GaI₄Ti (C2/m) by r2SCAN+U+rVV10 -> ΔE_hull 51 meV/atom, density 4.83 g/cm³, ΔE_f with SOC -0.693 eV atom⁻¹
Ga₄La₃ (Immm) by DFT (r2SCAN) -> shortest Ga–Ga distance 2.48 Å, La–Ga nearest-neighbor distance 3.20 Å
Nb₅PbSe₈ (C2/m) by DFT (r2SCAN) -> net magnetization 0.011 T, spin polarisation P(E_F) 10 %
CaMg30HfO32 (P4/mmm) by DFT (r2SCAN) -> net magnetization 0.00 μ_B/atom
O₈P₂ThYb (C2) by DFT (r2SCAN) -> ΔE_hull 45 meV/atom, E_coh per atom 6.25 eV atom⁻¹, density 6.32 g/cm³, ΔE_f with SOC -3.125 eV atom⁻¹
Nb4CS5 (C2/m) by DFT (r2SCAN) -> Drude plasma frequency 2.69 eV, root-mean-square Fermi velocity 5.01 ×10⁵ m/s, bulk resistivity × electron mean free path 35.6 ×10⁻¹⁶ Ω m², lowest Drude plasma frequency 0.71 eV, largest intraband plasma frequency 4.41 eV, resistivity scaling figure of merit ρλ for the best axis 14.0 ×10⁻¹⁶ Ω m²
IrRu₄Sc₅ (P4/mmm) by DFT (r2SCAN) -> C11 275 GPa, C12 97.3 GPa, C13 99.1 GPa, C33 276 GPa, C44 51.2 GPa, C66 55.3 GPa
LaAu2InSn (P4/nmm) by DFT (r2SCAN) -> D(E_F) 0.36 per eV per atom
O₄PuTl (P2₁/c) by DFT (r2SCAN) -> E_f -2.02 eV atom⁻¹
CdAlIO6 (P-31c) by r2SCAN shifted to the HSE06 gap -> long-wavelength refractive index 1.87, electronic part of the relative permittivity (ε_el) 3.50, refractive index at a wavelength of 589 nm 1.90, long-wavelength refractive-index anisotropy 0.046, birefringence Δn at 589 nm 0.048, Abbe's number 38
C₁₃H₁₁BrN₂O₃S (P2₁) by hybrid DFT (HSE06) -> calculated energy gap 2.95 eV
Er₃F₅O₂ (Pnma) by DFT (r2SCAN) -> effective electron mass in the c direction 0.54 m_0, electron m* (∥ a) 0.57 m_0, b-axis electron effective mass 0.57 m_0